Computed values

When the gas-phase dissociative ionization e⁻ + ScCp2H → ScCp2⁺ + H + 2 e⁻ is calculated with ωB97M-V//ωB97X-D3(BJ) (remark: not checked against measurements), the thermodynamic threshold (T = 0 K) is 8.05 eV.
When the gas-phase dissociative electron attachment e⁻ + SbCl2(NHtBu) → SbCl2⁻ + NHtBu is calculated with CCSD(T)//ωB97X-D3(BJ) (remark: not checked against measurements; a ground state's spin is unsure), the thermodynamic threshold (T = 0 K) is 0.87 eV.
We ran CCSD(T)//ωB97X-D3(BJ) on the gas-phase dissociative electron attachment e⁻ + Ge(OH)(Me-amd) → Ge(OH)⁻ + Me-amd (Me-amd: N,N'-dimethylacetamidinato) (remark: not checked against measurements) and found that its thermodynamic threshold (T = 0 K) is 3.11 eV.
When the fragmentation of an isolated PCl2(NiPr2) molecule into PCl2⁻ and NiPr2 upon electron attachment is calculated with r²SCAN-D4//ωB97X-D3(BJ) (remark: not checked against measurements), the thermodynamic threshold (T = 0 K) is 1.34 eV.
We ran B2GP-PLYP-D3(BJ)//ωB97X-D3(BJ) on the gas-phase dissociative ionization e⁻ + SiEt(NMe2)3 → SiEt(NMe2)2 + NMe2⁺ (rearranged) + 2 e⁻ (remark: not checked against measurements) and found that its thermodynamic threshold (T = 0 K) is 9.87 eV.
When the gas-phase ion-pair formation e⁻ + MnCp(CO)(PH3) → Mn(CO)(PH3)⁺ + Cp⁻ + e⁻ is calculated with PBE0-D3(BJ)//ωB97X-D3(BJ) (remark: not checked against measurements; a ground state's spin is unsure), the thermodynamic threshold (T = 0 K) is 7.37 eV.
We ran CCSD(T)//ωB97X-D3(BJ) on the gas-phase ion-pair formation e⁻ + SiCl2(NHtBu) → SiCl2⁻ + NHtBu⁺ (rearranged) + e⁻ (remark: not checked against measurements) and found that its thermodynamic threshold (T = 0 K) is 6.43 eV.
We ran CCSD(T)//ωB97X-D3(BJ) on the gas-phase dissociative electron attachment e⁻ + B(CH2SiMe3)Cl2 → BCl2⁻ + CH2SiMe3 (remark: not checked against measurements) and found that its thermodynamic threshold (T = 0 K) is 3.20 eV.
We ran CCSD(T)//ωB97X-D3(BJ) on the GeCl2(NSi2H6) + Cl⁻ channel of DEA to gaseous GeCl3(NSi2H6) (remark: not checked against measurements) and found that its thermodynamic threshold (T = 0 K) is 0.42 eV.
We ran CCSD(T)//ωB97X-D3(BJ) on the gas-phase dissociative ionization e⁻ + NbMe5 → NbMe4 + CH3⁺ + 2 e⁻ (remark: not checked against measurements) and found that its thermodynamic threshold (T = 0 K) is 11.81 eV.
When the gas-phase dissociative ionization e⁻ + WO2(OtBu)2 → WO2(OtBu) + OtBu⁺ (rearranged) + 2 e⁻ is calculated with ωB97M-V//ωB97X-D3(BJ) (remark: not checked against measurements), the thermodynamic threshold (T = 0 K) is 10.61 eV.
We ran B2GP-PLYP-D3(BJ)//ωB97X-D3(BJ) on the gas-phase ion-pair formation e⁻ + PtF(acac) → Pt(acac)⁺ + F⁻ + e⁻ (acac: acetylacetonato) (remark: not checked against measurements) and found that its thermodynamic threshold (T = 0 K) is 8.03 eV.
We ran PBE0-D3(BJ)//ωB97X-D3(BJ) on the gas-phase ion-pair formation e⁻ + CoCp(chd) → CoCp⁻ + chd⁺ + e⁻ (chd: 1,3-cyclohexadiene) (remark: not checked against measurements; the double hybrid and the other functionals disagree; a structure keeps a stray imaginary mode) and found that its thermodynamic threshold (T = 0 K) is 9.38 eV.
We ran CCSD(T)//ωB97X-D3(BJ) on the gas-phase dissociative ionization e⁻ + SnCl3(NHMe) → SnCl3 + NHMe⁺ (rearranged) + 2 e⁻ (remark: not checked against measurements) and found that its thermodynamic threshold (T = 0 K) is 8.81 eV.
When the gas-phase ion-pair formation e⁻ + HfCl4(NCMe) → HfCl3(NCMe)⁺ + Cl⁻ + e⁻ (NCMe: acetonitrile) is calculated with CCSD(T)//ωB97X-D3(BJ) (remark: not checked against measurements), the thermodynamic threshold (T = 0 K) is 7.09 eV.
When the gas-phase ion-pair formation e⁻ + ZnMe(NC4H8) → ZnMe⁻ + NC4H8⁺ (rearranged) + e⁻ (ligand: pyrrolidino) is calculated with CCSD(T)//ωB97X-D3(BJ) (remark: not checked against measurements), the thermodynamic threshold (T = 0 K) is 7.55 eV.